* TaMoSSe3 (P-3m1), at 8 GPa: r²SCAN+D3(BJ) unit cell dimension a 3.264 Å, unit cell dimension c 23.94 Å, D_calc 8.207 g/cc, average nearest-neighbor distance 2.488 Å, mean bond length between the Mo site and its 6 nearest neighbours 2.457 Å
* InGaAlTe4 (I-4): DFT (PBEsol) unit cell dimension a 6.751 Å, unit cell dimension c 9.875 Å, D_calc 5.328 g/cc, average nearest-neighbor distance 2.681 Å
* Mg3 S2 Te1 (P-3m1, No. 164), -1% uniaxial strain along [11-20]: HSE06 hybrid DFT unit cell dimension a 3.845 Å, unit cell dimension c 18.92 Å, D_calc 3.652 g/cc, average nearest-neighbor distance 2.695 Å, shortest bond length from Mg to its first coordination sphere 2.642 Å, maximum distance from Mg to its first-shell neighbors 2.866 Å
* CoO (cobaltous oxide) (P42/mmc, No. 131): r2SCAN meta-GGA unit cell dimension a 2.717 Å, unit cell dimension c 5.095 Å, D_calc 6.614 g/cc, average nearest-neighbor distance 1.862 Å; vs expt.: CoO (phase not stated): density = 6.45 g/cm³ (cubic)